| crystal | space group | system | functional | remark | result |
|---|---|---|---|---|---|
| amorphous ternary oxide containing gallium and zinc in a mole ratio of 2 to 1 | - | H atom (neighbours Ga at 1.63 Å (which has 3 O), Zn at 1.92 Å (3 O); nearest O at 2.65 and 2.71 Å) at an O vacancy holding one H (charge 0; as H on metal; the missing O was bonded to 2 Ga and 1 Zn; nearest metals Zn at 1.9 Å, Ga at 2.0 Å, Ga at 2.5 Å, Ga at 2.7 Å and Ga at 3.2 Å) | LAK on r²SCAN geometries | a learned potential made the glass; this form is never the stable one in HSE06 | local s spin magnetization inside the PAW sphere 0.005 electrons |
| In-Ga-Zn oxide (amorphous, 2:1:1 metal atomic ratio) | - | O atom (bonded to 1 In and 2 Ga; 3.83 Å from the defect) at an O vacancy holding one H (charge +1; as H on metal; the missing O was bonded to 2 Ga and 1 Zn; nearest metals Ga at 1.9 Å, Zn at 1.9 Å, Ga at 2.4 Å, Ga at 2.4 Å and Ga at 3.4 Å) | HSE06 on r²SCAN geometries | such values missed their lab check; a learned potential made the glass; the sign means little, as η is near 1 | ¹⁷O NMR quadrupolar coupling parameter C_Q 4.78 MHz |
| the aqueous conversion of [Zn(C4H5O6)(H2O)4]⁺ (octahedral, singlet, ligand bound by 1 alcohol OH and 1 carboxyl O, protonated at alcohol O, carboxyl O and coordinated alcohol O) to [Zn(C4H5O6)(H2O)5]⁺ (octahedral, singlet, ligand bound by 1 carboxyl O, protonated at alcohol O ×2 and carboxyl O) | - | balanced by liquid water; ligand, in any protonation state: L-tartrate | PBE0-D3(BJ)/SMD//B3LYP-D4 with no outer waters | not checked against measurements | ΔG⦵ at 25 °C 6.1 kJ mol⁻¹ |
| Cu<sub>2</sub>As | #129 | averaged over orientations, single crystal with fully diffuse surfaces | r²SCAN + a Boltzmann size-effect model | not checked against measurements; its bulk resistivity comes from a calculation that missed its lab check | line resistivity at 295 K (5 nm CD, aspect ratio 1) 34.7 micro-ohm cm; line resistivity at 295 K (10 nm CD, aspect ratio 1) 24.0 micro-ohm cm; line resistivity at 295 K (20 nm CD, aspect ratio 1) 18.7 micro-ohm cm; line resistivity at 295 K (50 nm CD, aspect ratio 1) 15.7 micro-ohm cm |